Crystal, System, Method, Remark, Result
H-terminated Si(110) except at the reaction site, "reaction SiH2Cl2(g) → SiHCl2* + H* (dissociative adsorption; SiHCl2 goes to the Ge atom and H to the Si atom) at two bonded surface atoms (bare Si and bare Ge), 1.25 nm² cell", transition-state theory on HSE06-D3(BJ)//r2SCAN+rVV10 with a ωB97M-V cluster correction, r2SCAN+rVV10 missed its lab check on barriers, "log10 of the rate constant of crossing the barrier in s⁻¹ (from the adsorbed state, 800 °C) 9.2; log10 of the rate constant of crossing the barrier in s⁻¹ (from the adsorbed state, 1000 °C) 9.6"
Si(001)-(2×1) with all other surface sites capped by H, "reaction Br* + H* → HBr(g) (recombinative desorption) at the two atoms of one dimer (Si-Br and Si-H), 2.36 nm² cell", transition-state theory on r2SCAN+rVV10, this method missed its lab check on barriers; a lower path may exist; the products lie above the transition state, log10 of the rate constant of crossing the barrier in s⁻¹ (400 °C) -7.9; log10 of the rate constant of crossing the barrier in s⁻¹ (600 °C) -2.8; log10 of the rate constant of crossing the barrier in s⁻¹ (800 °C) 0.5; log10 of the rate constant of crossing the barrier in s⁻¹ (1000 °C) 2.7
α-cristobalite SiO2(101) with 4.9 single silanols per nm², "etch step (*CH2)(*O)2SiF + HF(g) + H2O(g) → (*CH2)(*O)SiF2 + *OH + H2O(g) (HF breaking the Si-O back bond, with H2O as the proton's relay; CH2 in place of one of the site's O neighbours), 1.63 nm² cell", transition-state theory on RPBE//r2SCAN+rVV10, r2SCAN+rVV10 missed its lab check on barriers; the products lie above the transition state, "log10 of the rate constant of crossing the barrier in s⁻¹ (from the adsorbed state, 25 °C) -20.7; log10 of the rate constant of crossing the barrier in s⁻¹ (from the adsorbed state, 250 °C) -7.2; log10 of the rate constant of crossing the barrier in s⁻¹ (from the adsorbed state, 600 °C) -0.1"
β-Si3N4(0001) with 6.0 NH2 and 6.0 NH per nm², "reaction N-HfCl3* + NH3 → N-HfCl2(NH2)* + HCl (co-reactant's ligand exchange; following N-H* + HfCl4 → N-HfCl3* + HCl; the grafted Hf is bonded to one N and three NH2 of the surface), 1.50 nm² cell", transition-state theory on rev-vdW-DF2//r2SCAN+rVV10, r2SCAN+rVV10 missed its lab check on barriers; the products lie above the transition state, "log10 of the rate constant of crossing the barrier in s⁻¹ (from the adsorbed state, 300 °C) -1.0; log10 of the rate constant of crossing the barrier in s⁻¹ (from the adsorbed state, 400 °C) 0.8"
Si(001)-2x1:H containing one C atom in the subsurface position right below the reaction site, "reaction H* + H* → H2(g) (recombinative desorption) at neighbouring atoms of two dimers in one row (Si-H and Si-H), 2.36 nm² cell", transition-state theory on HSE06-D3(BJ)//r2SCAN+rVV10, r2SCAN+rVV10 missed its lab check on barriers, log10 of the rate constant of crossing the barrier in s⁻¹ (400 °C) -6.2; log10 of the rate constant of crossing the barrier in s⁻¹ (600 °C) -1.6; log10 of the rate constant of crossing the barrier in s⁻¹ (800 °C) 1.2; log10 of the rate constant of crossing the barrier in s⁻¹ (1000 °C) 3.2
clean Ge(001)-(2×1) apart from the reaction site, "reaction SiCl2* → SiCl* + Cl* (decomposition of an adsorbed fragment; the group's Cl moves to a surface Ge atom that is bonded to its site) bridging neighbouring atoms of two dimers in one row (Ge and Ge), 2.56 nm² cell", transition-state theory on r2SCAN+rVV10, this method missed its lab check on barriers, log10 of the rate constant of crossing the barrier in s⁻¹ (300 °C) 6.8; log10 of the rate constant of crossing the barrier in s⁻¹ (400 °C) 7.7; log10 of the rate constant of crossing the barrier in s⁻¹ (500 °C) 8.3
adsorbate-free GaN(10-10) at an in-plane lattice strain of +3.0%, "reaction NH3(g) → NH2* + H* (dissociative adsorption; NH2 goes to the Ga atom and H to the N atom) at two bonded surface atoms (bare Ga and bare N), 1.40 nm² cell", transition-state theory on rev-vdW-DF2//r2SCAN+rVV10, r2SCAN+rVV10 missed its lab check on barriers, "log10 of the rate constant of crossing the barrier in s⁻¹ (from the adsorbed state, 700 °C) 9.9; log10 of the rate constant of crossing the barrier in s⁻¹ (from the adsorbed state, 900 °C) 10.4; log10 of the rate constant of crossing the barrier in s⁻¹ (from the adsorbed state, 1100 °C) 10.9"
non-crystalline InGaZnO4 with 6.9 surface OH per nm², "reaction O-SnMe(NMe2)2* + H2O → O-SnMe(NMe2)(OH)* + HNMe2 (co-reactant's ligand exchange; following O-H* + SnMe(NMe2)3 → O-SnMe(NMe2)2* + HNMe2; the grafted Sn is bonded to two O of the surface), 1.16 nm² cell", transition-state theory on RPBE//r2SCAN+rVV10, r2SCAN+rVV10 missed its lab check on barriers; a higher saddle may lie on the way; one patch of a glass that a learned potential made, "log10 of the rate constant of crossing the barrier in s⁻¹ (from the adsorbed state, 400 °C) 9.4"